Simulation summary

formula & system & functional & remark & result \\
\hline
missing O atom with N added, near the boundary of amorphous SiO₂ on amorphous InGaZnO₄ (model 2) & 0.5 Å into the amorphous SiO2 from interface 2 & HISS & one site in one model; the same calculation in HSE06 missed its lab check & thermodynamic transition level ε(+2/0) relative to the valence band maximum of amorphous InGaZnO₄ 2.31 eV \\
Fe_Ga with added H near the a-Al₂O₃/a-InGaZnO₄ interface & 2.3 Å into the amorphous InGaZnO4 from interface 1 & TASK & one site in one model; one charge is only metastable; the glass itself may hold the carrier; the same calculation in HSE06 missed its lab check & thermodynamic transition level ε(+1/0) relative to the valence band maximum of amorphous InGaZnO₄ 2.70 eV \\